Si(111) with one H bonded to every outermost Si atom, etch step (*Si)GeH2F → *SiH + GeHF(g) (GeHF leaving), surface unit cell of 1.15 nm² by ωB97M-V//r2SCAN+rVV10 with a CCSD(T) cluster correction (remark: r2SCAN+rVV10 missed its lab check on barriers; a higher saddle may lie on the way; other bonds change too; the products lie above the transition state; the saddle covers only a later part of the step) → activation barrier 1.32 eV, overall barrier (largest rise from any state to a later one, desorption included) 1.50 eV
a-SiO2 with an OH site density of 4.1 sites/nm², reaction O-H* + HfCp2Me2 → O-Hf(C5H5)Me2* + CpH (HfCp2Me2 = bis(cyclopentadienyl)dimethylhafnium), 1.45 nm² surface unit cell by HSE06-D3(BJ)//r2SCAN+rVV10 (remark: r2SCAN+rVV10 missed its lab check on barriers; one patch of a glass that a learned potential made; the saddle may be that of another motion; the slab has a lower form) → activation barrier (from the adsorbed state) 1.64 eV, transition-state energy (relative to the separated reactants) 0.29 eV